Relaxed structures from a DFT study of F on O's site next to F on O's site in GeO2 (P3121)

They can include metastable forms and reference structures, such as a clean host or a free molecule. Learned potentials proposed many of the starting structures, and made any amorphous part.

A periodic cell (F2Ge42O82, charge +2), relaxed in r2SCAN:
126
Lattice="-2.4937 4.3191 -11.3492 12.4683 -4.3191 0 -9.9746 -8.6383 0" pbc="T T T"
Ge 1.335 -6.239 -11.342
Ge -6.123 -1.94 -11.344
Ge 3.859 -1.913 -11.347
O 8.152 -0.422 -11.016
O -9.34 -4.701 -10.888
O -6.758 -0.393 -10.859
O -1.767 -0.354 -10.87
O 3.261 -0.348 -10.861
O -4.228 -4.707 -10.84
O 0.867 -4.651 -10.843
O -1.286 -2.954 -9.973
O -3.756 1.385 -9.984
O 1.215 1.374 -9.98
O -3.71 -7.301 -9.947
O -6.221 -2.966 -9.922
O 3.715 -2.961 -9.949
O 1.109 -7.325 -9.808
Ge 7.269 -0.028 -9.56
Ge -5.221 -4.316 -9.465
Ge 4.75 -4.275 -9.465
Ge -0.176 -4.194 -9.51
Ge -2.719 0.087 -9.477
Ge 2.266 0.069 -9.488
Ge -10.14 -4.361 -9.396
O -1.057 -5.635 -9.035
O 1.244 -1.257 -8.985
O -3.757 -1.23 -8.954
O -6.238 -5.607 -8.915
O 3.72 -5.583 -8.926
O 6.237 -1.251 -8.906
O -1.277 3.074 -8.847
Ge -0.279 -7.06 -8.453
O -1.44 -8.322 -8.37
O -9.085 -3.891 -8.112
O -4.174 -3.885 -8.096
O 5.777 -3.897 -8.1
O 0.747 -3.831 -8.08
O -1.717 0.417 -8.087
O 3.246 0.425 -8.086
Ge 3.955 -6.647 -7.564
Ge 6.394 -2.359 -7.563
Ge -3.801 -2.284 -7.605
Ge 1.443 -2.305 -7.612
Ge -6.081 -6.691 -7.549
Ge -1.105 1.943 -7.505
O 0.731 -7.123 -7.08
O -4.424 -6.93 -7.056
O -6.861 -2.551 -7.056
O 3.053 -2.588 -7.053
O 8.047 -2.607 -7.067
O 0.557 1.727 -7.051
F -2.036 -2.473 -7.006
O 0.529 -1.615 -6.266
O -6.916 -6.043 -6.154
O 3.102 -6.033 -6.166
O 5.556 -1.72 -6.169
O 0.546 -10.389 -6.117
F -2.034 -6.011 -6.143
O -4.436 -1.709 -6.115
Ge -8.57 -6.269 -5.656
Ge 1.449 -6.317 -5.694
Ge 3.907 -1.941 -5.663
Ge 8.85 -1.947 -5.66
Ge -3.656 -6.281 -5.638
Ge 6.356 -6.261 -5.593
Ge -0.984 -1.864 -5.524
O 0.715 -4.799 -5.262
O -1.755 -9.04 -5.176
O 3.277 -9.041 -5.155
O 3.27 -0.395 -5.173
O -4.298 -4.742 -5.144
O 5.766 -4.707 -5.108
O -1.777 -0.4 -5.146
O -1.273 -3.108 -4.384
O -8.752 -7.345 -4.287
O -3.762 -7.337 -4.264
O 1.251 -7.344 -4.303
O -6.299 -3.041 -4.258
O 3.703 -3.012 -4.299
O 8.661 -3.016 -4.284
Ge -2.738 -8.664 -3.78
Ge 2.278 -8.653 -3.773
Ge -0.222 -4.419 -3.835
Ge 2.257 -0.021 -3.8
Ge -5.285 -4.366 -3.745
Ge 4.729 -4.308 -3.75
Ge 9.671 -4.318 -3.75
O 1.196 -1.344 -3.355
O 1.254 -9.971 -3.273
O -1.289 -5.679 -3.308
O 8.679 -5.665 -3.281
O 3.703 -5.633 -3.271
O 6.196 -1.329 -3.282
O -6.322 -5.659 -3.196
O 0.77 -3.958 -2.478
O -6.76 -8.296 -2.383
O -1.75 -8.271 -2.391
O 3.245 -8.245 -2.374
O -4.274 -3.958 -2.384
O 5.698 -3.907 -2.354
O 10.721 -3.935 -2.413
Ge 1.359 -2.399 -1.96
Ge 1.345 -11.025 -1.89
Ge -6.131 -6.762 -1.85
Ge -1.15 -6.714 -1.897
Ge 3.859 -6.686 -1.884
Ge -3.651 -2.411 -1.893
Ge 6.332 -2.357 -1.876
O 0.507 -6.915 -1.393
O 5.505 -6.918 -1.364
O -1.986 -2.683 -1.446
O 3.003 -2.609 -1.424
O 7.978 -2.616 -1.359
O 2.972 -11.311 -1.29
O -4.484 -6.976 -1.342
O 0.51 -1.738 -0.583
O -4.499 -10.284 -0.52
O 0.517 -10.339 -0.517
O -1.987 -6.025 -0.526
O 3.005 -6.023 -0.505
O 8.012 -6.042 -0.504
O -6.967 -6.195 -0.4
Ge -1.145 -1.969 -0.096
Ge -1.133 -10.58 -0.002
Ge 1.344 -6.217 -0.033
Ge 3.825 -1.923 -0.047

A periodic cell (F2Ge42O82), relaxed in r2SCAN:
126
Lattice="-2.4937 4.3191 -11.3492 12.4683 -4.3191 0 -9.9746 -8.6383 0" pbc="T T T"
Ge -6.103 -1.951 -11.322
O -9.094 -4.71 -10.886
O 8.035 -0.512 -10.903
O -6.772 -0.414 -10.854
Ge 0.962 -6.792 -10.827
O -4.258 -4.724 -10.847
O -1.715 -0.421 -10.833
O 3.233 -0.405 -10.849
O 0.8 -5.073 -10.507
O -3.773 -7.312 -9.965
O -1.219 -3.055 -10.004
O 3.703 -3 -9.975
O -3.783 1.272 -9.992
O 1.206 1.292 -9.974
F -0.433 -7.377 -9.911
O -6.256 -3.005 -9.942
Ge -10.19 -4.176 -9.623
Ge 4.733 -4.3 -9.455
Ge -2.709 0.009 -9.461
Ge 2.247 -0.006 -9.459
Ge 7.187 -0.019 -9.457
Ge -5.224 -4.324 -9.445
Ge -0.289 -4.359 -9.327
O -1.242 3.134 -9.062
O 3.696 -5.607 -8.954
O -6.262 -5.624 -8.931
O -3.729 -1.3 -8.932
O 1.22 -1.312 -8.937
O 6.144 -1.321 -8.938
O -1.521 -5.398 -8.661
O -9.275 -3.855 -8.154
O -4.242 -3.907 -8.062
O 5.737 -3.924 -8.076
O 3.237 0.402 -8.077
O -1.718 0.514 -8.119
O -1.909 -8.246 -7.996
O 0.735 -3.891 -7.99
Ge -1.113 2.087 -7.661
Ge -6.117 -6.694 -7.556
Ge 3.84 -6.668 -7.572
Ge -3.603 -2.368 -7.556
Ge 6.349 -2.372 -7.559
Ge -1.242 -6.699 -7.525
Ge 1.379 -2.348 -7.539
O 0.461 -6.886 -7.133
O -6.984 -2.611 -7.061
O -1.948 -2.568 -7.052
O 3.034 -2.595 -7.05
O 8.004 -2.605 -7.065
O 0.516 1.798 -7.099
O -4.475 -6.937 -7.029
O 0.512 -10.241 -6.27
O -6.956 -6.047 -6.165
O 2.964 -6.05 -6.194
O -4.47 -1.722 -6.181
O 0.549 -1.673 -6.153
O 5.527 -1.726 -6.156
O -1.986 -6.157 -6.033
Ge -8.619 -6.254 -5.686
Ge 1.307 -6.305 -5.707
Ge 6.343 -6.266 -5.692
Ge -1.104 -1.928 -5.659
Ge 3.874 -1.949 -5.662
Ge 8.866 -1.919 -5.705
Ge -3.662 -6.318 -5.612
O -1.76 -9.036 -5.154
O 3.27 -9.019 -5.158
O 5.712 -4.721 -5.192
O -1.724 -0.383 -5.154
O 3.25 -0.4 -5.163
O -4.277 -4.755 -5.144
O 0.722 -4.763 -5.146
O 1.163 -7.403 -4.345
O -8.771 -7.333 -4.311
O -6.291 -3.001 -4.304
O -1.276 -3.01 -4.297
O 3.712 -3.005 -4.278
O 8.756 -2.971 -4.31
O -3.846 -7.383 -4.233
Ge -2.748 -8.662 -3.764
Ge 2.25 -8.65 -3.786
Ge -5.264 -4.302 -3.78
Ge -0.265 -4.329 -3.772
Ge 4.737 -4.328 -3.795
Ge 9.754 -4.293 -3.774
Ge 2.229 -0.007 -3.804
O 1.329 -10.03 -3.256
O 3.703 -5.635 -3.288
O 8.703 -5.599 -3.282
O 1.206 -1.306 -3.269
O 6.216 -1.349 -3.26
O -6.306 -5.595 -3.225
O -1.308 -5.616 -3.235
O -6.745 -8.245 -2.416
O -1.748 -8.241 -2.391
O 3.209 -8.223 -2.391
O 5.757 -3.966 -2.421
O -4.264 -3.903 -2.411
O 0.741 -3.916 -2.4
O 10.74 -3.933 -2.376
Ge -6.061 -6.735 -1.942
Ge -1.127 -6.697 -1.876
Ge 3.87 -6.691 -1.907
Ge -3.628 -2.359 -1.913
Ge 1.351 -2.369 -1.885
Ge 6.385 -2.428 -1.897
Ge 1.42 -11.046 -1.833
O -4.451 -6.952 -1.356
O 0.531 -6.92 -1.388
O 5.516 -6.943 -1.396
O -1.985 -2.666 -1.421
O 3 -2.61 -1.378
O 8.037 -2.639 -1.392
O 3.012 -11.374 -1.17
F -6.949 -6.135 -0.554
O 0.514 -10.301 -0.531
O -1.964 -6.042 -0.484
O 3.044 -6.045 -0.508
O 7.995 -6.032 -0.527
O 5.545 -1.793 -0.507
O 0.478 -1.698 -0.521
Ge -1.122 -10.585 -0.006
Ge 1.395 -6.284 -0.005
Ge 6.35 -6.267 -0.014
Ge -1.174 -1.993 -0.027
Ge 3.889 -1.979 -0.01

A periodic cell (F2Ge42O82, charge -2), relaxed in r2SCAN:
126
Lattice="-2.4937 4.3191 -11.3492 12.4683 -4.3191 0 -9.9746 -8.6383 0" pbc="T T T"
Ge 1.362 -6.25 -11.339
Ge -3.607 -6.245 -11.321
Ge 3.828 -2.003 -11.306
O -9.229 -4.737 -10.862
O -6.737 -0.391 -10.851
O 0.656 -4.752 -10.823
O -4.234 -4.694 -10.84
O 3.181 -0.464 -10.807
O -1.679 -0.365 -10.835
O 8.235 -0.343 -10.739
O -3.793 -7.308 -9.958
O -1.311 -3.022 -9.991
O -6.179 -2.95 -10.004
O -3.82 1.292 -10.041
O 1.169 1.285 -9.988
O 1.269 -7.303 -9.947
O 3.668 -3.071 -9.933
Ge -10.218 -4.335 -9.478
Ge -2.75 0.024 -9.507
Ge -5.192 -4.272 -9.44
Ge -0.314 -4.342 -9.406
Ge 4.754 -4.345 -9.447
Ge 2.168 -0.038 -9.438
Ge 7.271 0.107 -9.33
O -3.735 -1.328 -9.036
O -1.283 3.007 -8.966
O 3.759 -5.681 -8.943
O -6.249 -5.566 -8.936
O 1.123 -1.303 -8.879
O 6.225 -1.243 -8.908
O -1.369 -5.598 -8.843
O -9.199 -3.98 -8.105
O -4.188 -3.868 -8.072
O 0.816 -3.935 -8.141
O 5.755 -3.892 -8.089
O -1.823 0.444 -8.088
O 3.156 0.43 -8.09
O -1.753 -8.084 -7.968
Ge 3.872 -6.755 -7.565
Ge -6.132 -6.687 -7.588
Ge -3.546 -2.307 -7.583
Ge 6.355 -2.337 -7.56
Ge -1.131 1.949 -7.582
Ge 1.272 -2.384 -7.487
Ge -1.357 -6.421 -7.243
O -4.532 -7.095 -7.11
O -6.946 -2.66 -7.062
O 2.975 -2.572 -7.061
O 8.008 -2.564 -7.056
O -1.904 -2.401 -7.084
O 0.514 1.692 -7.074
O 0.307 -6.899 -6.826
F -1.146 -4.818 -6.283
O -4.504 -1.546 -6.328
O 0.555 -10.36 -6.179
O 3.001 -6.152 -6.2
O -6.987 -6.009 -6.22
O 5.492 -1.743 -6.162
O 0.449 -1.832 -6.082
Ge -3.445 -6.411 -5.873
Ge -8.617 -6.276 -5.694
Ge 6.396 -6.273 -5.716
Ge 3.829 -1.96 -5.674
Ge 8.882 -1.958 -5.667
Ge 1.356 -6.248 -5.599
Ge -1.223 -2.283 -5.42
O -4.274 -4.926 -5.35
O 3.228 -9.057 -5.171
O 5.703 -4.763 -5.178
O -1.68 -9.062 -5.108
O 3.23 -0.411 -5.143
O 1.178 -4.676 -4.919
O -1.572 -0.607 -4.878
F -2.754 -2.909 -4.606
O -3.728 -7.357 -4.381
O -6.1 -3.042 -4.358
O -8.744 -7.305 -4.289
O 8.761 -3.064 -4.331
O 3.737 -3.003 -4.271
O 1.225 -7.364 -4.24
Ge -0.208 -4.063 -3.986
Ge -5.079 -4.394 -3.912
Ge 2.25 -8.668 -3.774
Ge -2.704 -8.609 -3.766
Ge 4.743 -4.338 -3.785
Ge 2.243 0.015 -3.768
Ge 9.738 -4.378 -3.718
O -1.174 -5.514 -3.476
O 1.235 -9.987 -3.257
O 3.744 -5.664 -3.261
O -6.204 -5.603 -3.304
O 1.201 -1.258 -3.221
O 6.247 -1.28 -3.233
O 8.498 -5.433 -3.079
O -4.186 -3.948 -2.458
O 3.263 -8.279 -2.395
O -6.73 -8.195 -2.398
O -1.718 -8.09 -2.425
O 5.738 -3.913 -2.407
O 0.579 -3.816 -2.376
O 10.656 -3.902 -2.291
Ge -1.077 -6.501 -2.044
Ge 3.862 -6.726 -1.881
Ge -6.105 -6.639 -1.911
Ge -3.685 -2.369 -1.905
Ge 6.37 -2.377 -1.884
Ge 1.304 -2.343 -1.852
Ge 1.361 -11.015 -1.85
O 3.012 -11.271 -1.352
O 5.508 -6.961 -1.366
O -4.469 -6.919 -1.377
O 0.523 -6.832 -1.417
O 2.966 -2.615 -1.381
O 8.017 -2.574 -1.365
O -2 -2.464 -1.435
O -1.968 -5.869 -0.655
O 0.532 -10.303 -0.483
O 3.027 -6.064 -0.496
O -6.978 -5.976 -0.54
O 5.495 -1.754 -0.503
O 0.487 -1.641 -0.47
O 7.982 -6.16 -0.435
Ge -3.563 -6.22 -0.052
Ge 1.362 -6.26 0.001
Ge 3.84 -1.975 -0.014
Ge -1.182 -1.87 -0.001
